First-principles data

Ge monolayer on Si(001)-(2×1), bare except at the reaction site, reaction In(CH3)2* → InCH3* + CH3* (decomposition of an adsorbed fragment; the group's CH3 moves to a surface Ge atom that is three or more bonds from its site, and its In atom bonds to a surface Ge atom that is two bonds from its site) at the two atoms of one dimer (Ge-In(CH3)2 and Ge-CH3), cell cross-section 2.36 nm² parallel to the surface | r2SCAN+rVV10 (remark: this method missed its lab check on barriers; a state with two lone dangling bonds may have a lower, spin-polarized form) | activation energy 0.11 eV
low-density non-crystalline InGaZnO4 (mass density 5.24 g/cm³), Ga atom (neighbours O at 1.88, 1.88 and 1.88 Å; H at 1.67 Å; nearest metal In at 3.07 Å; 1.67 Å from the defect) at an O vacancy holding one H (charge +1; as H on metal; the missing O was bonded to 1 In, 2 Ga and 1 Zn; nearest metals Ga at 2.0 Å, Ga at 2.0 Å, Zn at 2.1 Å, In at 2.4 Å and Zn at 3.7 Å) | HSE06 ΔSCF on r2SCAN geometries (remark: not checked against measurements; a learned potential made the glass; the structure isn't a minimum in HSE06; without the cell's charged background, about 0.2 eV higher per unit of positive charge) | Ga 2p XPS binding energy shift vs. the mean over Ga atoms in the defect-free film 0.26 eV
the gas-phase reaction SiH3CH2CHCH2 → CH3CHCH2 + SiH2 | PBE0-D3(BJ) (remark: not checked against measurements) | enthalpy of reaction at 298 K 236.6 kJ mol⁻¹ | ΔrS(298 K, 1 bar) 149 J/(mol K)
Mo(110) with half a monolayer of O adsorbed at three-fold hollows in a (2×1) pattern, I atom (bonded to Hf) of intact adsorbed HfI4, surface coverage 0.89 nm⁻² | r2SCAN+rVV10 | bonded I–Hf distance 2.75 Å | height h above the top non-H atom of the adsorbate-free slab 4.2 Å
reaction Ti(N(CH3)2)4* + H* → Ti(N(CH3)2)3* + HN(CH3)2* on Si-terminated TiSi(210) (axes b < c < a) | rev-vdW-DF2 (remark: this method missed its lab check) | ETS − EIS, with the reactants adsorbed separately as the initial state 0.65 eV
gaseous CClBrI2, name: bromochlorodiiodomethane | PBE0-D3(BJ)//ωB97X-D3(BJ) | vertical IP 9.05 eV
gas-phase reaction Cd(NEtMe)2 → Cd(NHMe)(NEtMe) + C2H4 | PBE0-D3(BJ) (remark: not checked against measurements; a lower saddle may have been missed) | enthalpy of activation, ΔH‡, at T = 298 K for one step 239.4 kJ mol⁻¹ | ΔS‡ (298 K, 1 bar), one step 0 J/(mol K)
Si/Ti-terminated C54-TiSi2(131) with one Si atom 4.6 Å below the surface replaced by N, axis convention a < b < c, N relaxes away from the substitutional site | rev-vdW-DF2 (remark: this method missed its lab check on pure metals) | formation energy of substitutional N at the Si site relative to NH3(g) − 3/2 H2(g) and Si(s) 2.54 eV
amorphous mixed oxide of indium, gallium and zinc in the atomic proportions 5:1:3, O atom (bonded to 2 In and 2 Zn; 3.87 Å from the defect) at interstitial H (charge -1; as H on metal; nearest metals In at 1.9 Å, In at 1.9 Å, In at 2.5 Å, In at 2.8 Å and Zn at 3.3 Å) | DFT (r2SCAN) (remark: such values missed their lab check; a learned potential made the glass; usually not the lowest form at this charge) | ¹⁷O NMR quadrupolar coupling parameter C_Q 2.11 MHz | quadrupolar asymmetry parameter ηQ 0.67
tetragonal WSi2 in I4/mmm, free-standing wire, 0.46 nm across and running along [100],, W2Si2 per period, 4 atoms in total | DFT (r2SCAN) (remark: the relaxation wasn't fully converged; magnetic here, unlike the bulk, perhaps spuriously) | average relaxation-induced bond strain with respect to the ideal as-cut geometry 2.6 % | greatest width of the nanowire between atomic centres 3.4 Å
bare W(110) vs. β-Si3N4(0001) (6.0 nm⁻² OH, 6.0 nm⁻² NH), initial uptake of tetrakis(dimethylamido)hafnium after the inhibitor acetylacetone (enol) (100 Pa; a layer with a one-molecule gap in each cell wherever it stays), 10 Pa precursor partial pressure | transition-state theory on optB88-vdW//r2SCAN+rVV10 (no better than guessing on published processes) (remark: r2SCAN+rVV10 missed its lab check on sticking probabilities; first steps on ideal surfaces, not a film's selectivity; the slab has a lower form; this approach missed its lab check on selectivity; uptake on W(110) is rough) | base-10 logarithm of the W(110)-to-hydroxylated-Si3N4 uptake rate ratio at 150 °C -3.6 | base-10 logarithm of the W(110)-to-hydroxylated-Si3N4 uptake rate ratio at 250 °C -4.9 | base-10 logarithm of the W(110)-to-hydroxylated-Si3N4 uptake rate ratio at 350 °C -5.8
gas-phase dissociation GeEtCl2⁺ → GeEtCl + Cl⁺ | ωB97M-V//ωB97X-D3(BJ) (remark: not checked against measurements) | reaction energy for dissociation at 0 K 8.11 eV